Simulation summary

Y2MgCoO6 [P21/c]
functional: r²SCAN+U
density: 5.54 g/cm³
energy above competing phases: 16 meV/atom

Cs2TlInF6 [#12]
functional: r²SCAN
density: 5.51 g/cm³
energy above competing phases: -10 meV/atom
cohesive energy: 3.89 eV/atom

MnHfN2 [#156]
functional: r²SCAN+rVV10
density: 8.93 g/cm³
cohesive energy: 6.33 eV/atom

SrOsNbO6 [#149]
functional: r²SCAN
density: 6.04 g/cm³
energy above competing phases: 60 meV/atom
cohesive energy: 6.06 eV/atom

Ni2Mn3O8 [P-1]
functional: GGA-PBE
density: 5.41 g/cm³
energy above competing phases: 22 meV/atom
cohesive energy: 4.95 eV/atom

Lu2SbSe2I5 [#6]
functional: rev-vdW-DF2
density: 5.44 g/cm³
energy above competing phases: 102 meV/atom

PbF2 [#190]
functional: GGA-PBE
density: 8.03 g/cm³
energy above competing phases: 34 meV/atom
cohesive energy: 4.09 eV/atom
measured: PbF2 (phase not stated): density = 8.24 g/cm³ (293 K, one of two values), cohesive energy = 3.51 eV per atom (heats of formation)

K2Cu9S8 [#71]
functional: r²SCAN
density: 4.44 g/cm³
energy above competing phases: 12 meV/atom
cohesive energy: 3.67 eV/atom
states at Fermi level: 0.54 per eV per atom

CsFeSiO4 [P63]
functional: r²SCAN+U
density: 3.87 g/cm³

LaZrI6 [#10]
functional: r²SCAN+rVV10
density: 4.84 g/cm³
energy above competing phases: 70 meV/atom
cohesive energy: 3.74 eV/atom

Ca2MgCd3 [#194]
functional: r²SCAN
density: 4.81 g/cm³
energy above competing phases: -7 meV/atom
states at Fermi level: 0.47 per eV per atom

Ba2Lu2O4Te [#65]
functional: GGA-PBE
density: 7.07 g/cm³
energy above competing phases: 91 meV/atom
cohesive energy: 5.85 eV/atom

NiCo(OH)6 [#1]
functional: r²SCAN+U+rVV10
density: 3.88 g/cm³
energy above competing phases: 44 meV/atom

CrTiBr6 [#163]
functional: r²SCAN+rVV10
density: 4.36 g/cm³
energy above competing phases: 5 meV/atom
cohesive energy: 3.45 eV/atom

K3PrS3 [#161]
functional: r²SCAN
density: 3.01 g/cm³
energy above competing phases: 21 meV/atom

orthorhombic NaTaO3 [#62]
functional: GGA-PBE
density: 6.91 g/cm³
energy above competing phases: -89 meV/atom
cohesive energy: 6.36 eV/atom
measured: density = 7.119 g/cm³ (perovskite type, X-ray cell volume)

Ra4Ba2Au3As3 [#164]
functional: r²SCAN+rVV10
density: 7.12 g/cm³
energy above competing phases: 87 meV/atom
cohesive energy: 3.63 eV/atom

Cs2PtPo2 [#36]
functional: r²SCAN+rVV10
density: 7.20 g/cm³
energy above competing phases: 15 meV/atom
cohesive energy: 3.29 eV/atom
states at Fermi level: 0.00 per eV per atom

KNi4Be2As2 [#123]
functional: GGA-PBEsol
density: 5.65 g/cm³
states at Fermi level: 0.40 per eV per atom

MnFeAs2 [C2/m]
functional: r²SCAN
density: 6.74 g/cm³
energy above competing phases: 46 meV/atom
cohesive energy: 3.64 eV/atom
states at Fermi level: 0.59 per eV per atom

Pb2(BF4)IF2 [#8]
functional: optB86b-vdW
density: 6.09 g/cm³
energy above competing phases: 4 meV/atom

ZnTiN2 [P3m1]
functional: r²SCAN
density: 5.54 g/cm³
energy above competing phases: 44 meV/atom
cohesive energy: 4.95 eV/atom

SrSi2 [R-3m]
functional: r²SCAN
density: 3.19 g/cm³
energy above competing phases: 54 meV/atom
cohesive energy: 4.08 eV/atom
states at Fermi level: 0.20 per eV per atom
measured: SrSi2 (phase not stated): density = 3.35 g/cm³ (cubic)

PbZrS3 [#62]
functional: r²SCAN
density: 5.58 g/cm³
cohesive energy: 4.79 eV/atom

Li5Mn3O8 [#12]
functional: r²SCAN+U+rVV10
density: 4.04 g/cm³
energy above competing phases: 42 meV/atom

RbNbO3 [#99]
functional: r²SCAN+rVV10
density: 5.54 g/cm³
cohesive energy: 5.99 eV/atom

KFeCr2O8 [#12]
functional: r²SCAN+U
density: 2.99 g/cm³
energy above competing phases: -26 meV/atom

Pd5InSe [#123]
functional: r²SCAN
density: 10.41 g/cm³
energy above competing phases: 1 meV/atom
cohesive energy: 4.04 eV/atom
states at Fermi level: 0.46 per eV per atom

LiSc2Ge [#225]
functional: BEEF-vdW
density: 3.83 g/cm³
states at Fermi level: 0.74 per eV per atom

InSnBi7 [#166]
functional: r²SCAN
density: 8.45 g/cm³
energy above competing phases: 58 meV/atom
cohesive energy: 2.37 eV/atom
states at Fermi level: 0.25 per eV per atom

Eu3O4Br [#63]
functional: r²SCAN+rVV10
density: 6.87 g/cm³
energy above competing phases: 12 meV/atom
cohesive energy: 5.53 eV/atom
measured: Eu3O4Br (phase not stated): density = 6.799 g/cm³

Ag2FeO4 [#227]
functional: r²SCAN
density: 6.34 g/cm³
energy above competing phases: 88 meV/atom
cohesive energy: 3.74 eV/atom